[HSE06] CuAg3Hg2Si2S8 (space group No. 1): density = 5.252 g/cm^3, mean nearest-neighbour (NN) spacing = 2.271 angstrom, cell length a = 6.537 angstrom, unit-cell parameter b = 6.903 angstrom, c-axis length = 7.714 angstrom, average nearest-neighbor distance around Cu (CN = 4) = 2.368 angstrom
[r2SCAN] HfTi2PtAu2Al3 (space group No. 38): density = 10.28 g/cm^3, mean nearest-neighbour (NN) spacing = 2.597 angstrom, cell length a = 4.009 angstrom, unit-cell parameter b = 11.53 angstrom, c-axis length = 6.600 angstrom, average nearest-neighbor distance around Ti (CN = 15) = 3.088 angstrom
[r2SCAN] VW3C4 (space group No. 42): density = 13.27 g/cm^3, mean nearest-neighbour (NN) spacing = 2.177 angstrom, cell length a = 5.603 angstrom, unit-cell parameter b = 5.788 angstrom, c-axis length = 10.04 angstrom, average nearest-neighbor distance around V (CN = 6) = 2.176 angstrom
[r2SCAN] Mg3CuO4 (space group Pm-3m): density = 4.518 g/cm^3, mean nearest-neighbour (NN) spacing = 2.096 angstrom, cell length a = 4.192 angstrom, average nearest-neighbor distance around Mg (CN = 6) = 2.096 angstrom, average nearest-neighbor distance around Cu (CN = 6) = 2.096 angstrom
[PBEsol] NiPd2Fe (space group No. 123): density = 10.50 g/cm^3, mean nearest-neighbour (NN) spacing = 2.620 angstrom, average nearest-neighbor distance around Ni (CN = 12) = 2.636 angstrom, average nearest-neighbor distance around Pd (CN = 12) = 2.636 angstrom
[r2SCAN] ordered In0.5Ga0.5NbO4 (space group No. 3): density = 6.055 g/cm^3, mean nearest-neighbour (NN) spacing = 1.935 angstrom, cell length a = 4.725 angstrom, unit-cell parameter b = 5.712 angstrom, c-axis length = 5.064 angstrom, lattice angle β of the conventional cell = 90.19 °
[r2SCAN] Ag2Cu4BiAsSe8 (space group No. 38): density = 6.020 g/cm^3, mean nearest-neighbour (NN) spacing = 2.445 angstrom, cell length a = 8.225 angstrom, unit-cell parameter b = 8.229 angstrom, c-axis length = 11.29 angstrom, average nearest-neighbor distance around As (CN = 4) = 2.459 angstrom
[PBEsol] Y3UBi4 (space group No. 221): density = 9.157 g/cm^3, mean nearest-neighbour (NN) spacing = 3.121 angstrom, cell length a = 6.241 angstrom, average nearest-neighbor distance around U (CN = 6) = 3.121 angstrom, average nearest-neighbor distance around Y (CN = 6) = 3.121 angstrom